r2SCAN meta-GGA predicts that Al₈Cu₄Hf in I4/mmm, no. 139 has a volume-normalised absorption cross-section of a small spherical particle in water over 400–700 nm of 10 μm²/μm³ and a volume-normalised absorption cross-section of a small spherical particle in water over 700–1350 nm of 3.3 μm²/μm³. r2SCAN meta-GGA gives FeScBC in P4/nmm, no. 129 a volume-normalised absorption cross-section of a small spherical particle in water over 400–700 nm of 16 μm²/μm³ and a volume-normalised absorption cross-section of a small spherical particle in water over 700–1350 nm of 7.6 μm²/μm³. r2SCAN meta-GGA gives BaMgRhIn3 in Pmma a volume-normalised absorption cross-section of a small spherical particle in water over 400–700 nm of 19 μm²/μm³ and a volume-normalised absorption cross-section of a small spherical particle in water over 700–1350 nm of 5.9 μm²/μm³. r2SCAN meta-GGA gives GaIrV₂ in Immm, no. 71 a volume-normalised absorption cross-section of a small spherical particle in water over 400–700 nm of 10 μm²/μm³ and a volume-normalised absorption cross-section of a small spherical particle in water over 700–1350 nm of 3.7 μm²/μm³. r²SCAN+rVV10 gives Bi₂Pd₃Sr₂ in C2/m, no. 12 a volume-normalised absorption cross-section of a small spherical particle in water over 400–700 nm of 21 μm²/μm³ and a volume-normalised absorption cross-section of a small spherical particle in water over 700–1350 nm of 6.7 μm²/μm³. r2SCAN meta-GGA gives BiSn₄In₇ in C2/m, no. 12 a volume-normalised absorption cross-section of a small spherical particle in water over 400–700 nm of 5.4 μm²/μm³ and a volume-normalised absorption cross-section of a small spherical particle in water over 700–1350 nm of 1.8 μm²/μm³. r2SCAN meta-GGA gives CdPtSr in Pnma, no. 62 a volume-normalised absorption cross-section of a small spherical particle in water over 400–700 nm of 21 μm²/μm³ and a volume-normalised absorption cross-section of a small spherical particle in water over 700–1350 nm of 6.8 μm²/μm³. r2SCAN meta-GGA predicts that RhPa₂C₂ in I4/mmm, no. 139 has a volume-normalised absorption cross-section of a small spherical particle in water over 400–700 nm of 10 μm²/μm³ and a volume-normalised absorption cross-section of a small spherical particle in water over 700–1350 nm of 5.3 μm²/μm³. r2SCAN meta-GGA gives ZrNi5B2 in Immm a volume-normalised absorption cross-section of a small spherical particle in water over 400–700 nm of 15 μm²/μm³ and a volume-normalised absorption cross-section of a small spherical particle in water over 700–1350 nm of 3.7 μm²/μm³. r2SCAN meta-GGA predicts that ZnNi₂Ba₂ in Immm, no. 71 has a volume-normalised absorption cross-section of a small spherical particle in water over 400–700 nm of 20 μm²/μm³ and a volume-normalised absorption cross-section of a small spherical particle in water over 700–1350 nm of 6.5 μm²/μm³. r²SCAN+rVV10 predicts that PdKSb₂ in R3m, no. 160 has a volume-normalised absorption cross-section of a small spherical particle in water over 400–700 nm of 19 μm²/μm³ and a volume-normalised absorption cross-section of a small spherical particle in water over 700–1350 nm of 6.3 μm²/μm³. r2SCAN meta-GGA gives Pd₁₄TaSc in P4/mmm, no. 123 a volume-normalised absorption cross-section of a small spherical particle in water over 400–700 nm of 12 μm²/μm³ and a volume-normalised absorption cross-section of a small spherical particle in water over 700–1350 nm of 4.7 μm²/μm³. r2SCAN meta-GGA gives HfTiIr in Imma a volume-normalised absorption cross-section of a small spherical particle in water over 400–700 nm of 12 μm²/μm³ and a volume-normalised absorption cross-section of a small spherical particle in water over 700–1350 nm of 4.0 μm²/μm³. r²SCAN+rVV10 gives BiIn₂ in Cmcm, no. 63 a volume-normalised absorption cross-section of a small spherical particle in water over 400–700 nm of 7.4 μm²/μm³ and a volume-normalised absorption cross-section of a small spherical particle in water over 700–1350 nm of 2.2 μm²/μm³. r2SCAN meta-GGA gives Cr4ZnGaC2 in P-6m2 a volume-normalised absorption cross-section of a small spherical particle in water over 400–700 nm of 15 μm²/μm³ and a volume-normalised absorption cross-section of a small spherical particle in water over 700–1350 nm of 4.1 μm²/μm³. r2SCAN meta-GGA gives Ag₂Y₃Ca in Pmc2₁, no. 26 a volume-normalised absorption cross-section of a small spherical particle in water over 400–700 nm of 25 μm²/μm³ and a volume-normalised absorption cross-section of a small spherical particle in water over 700–1350 nm of 7.0 μm²/μm³. r2SCAN meta-GGA predicts that Ga3Sn5 in Cmmm has a volume-normalised absorption cross-section of a small spherical particle in water over 400–700 nm of 4.0 μm²/μm³ and a volume-normalised absorption cross-section of a small spherical particle in water over 700–1350 nm of 1.4 μm²/μm³. r2SCAN meta-GGA predicts that Hf3TaNi2 in Fmm2 has a volume-normalised absorption cross-section of a small spherical particle in water over 400–700 nm of 16 μm²/μm³ and a volume-normalised absorption cross-section of a small spherical particle in water over 700–1350 nm of 3.8 μm²/μm³. r2SCAN meta-GGA gives ZnBa₂Si₃ in Fmmm, no. 69 a volume-normalised absorption cross-section of a small spherical particle in water over 400–700 nm of 11 μm²/μm³ and a volume-normalised absorption cross-section of a small spherical particle in water over 700–1350 nm of 8.9 μm²/μm³. r2SCAN meta-GGA gives TlSc₂P in R3̄m, no. 166 a volume-normalised absorption cross-section of a small spherical particle in water over 400–700 nm of 15 μm²/μm³ and a volume-normalised absorption cross-section of a small spherical particle in water over 700–1350 nm of 6.1 μm²/μm³. r2SCAN meta-GGA predicts that CuRh₃Mg₄ in I4/mmm, no. 139 has a volume-normalised absorption cross-section of a small spherical particle in water over 400–700 nm of 23 μm²/μm³ and a volume-normalised absorption cross-section of a small spherical particle in water over 700–1350 nm of 4.8 μm²/μm³. r2SCAN meta-GGA predicts that Ca3Cu2Ga9 in Immm has a volume-normalised absorption cross-section of a small spherical particle in water over 400–700 nm of 11 μm²/μm³ and a volume-normalised absorption cross-section of a small spherical particle in water over 700–1350 nm of 3.6 μm²/μm³. r2SCAN meta-GGA predicts that Cu₆Si in R3̄m, no. 166 has a volume-normalised absorption cross-section of a small spherical particle in water over 400–700 nm of 26 μm²/μm³ and a volume-normalised absorption cross-section of a small spherical particle in water over 700–1350 nm of 2.4 μm²/μm³. r2SCAN meta-GGA predicts that KPd2P2 in C2/m has a volume-normalised absorption cross-section of a small spherical particle in water over 400–700 nm of 14 μm²/μm³ and a volume-normalised absorption cross-section of a small spherical particle in water over 700–1350 nm of 7.2 μm²/μm³.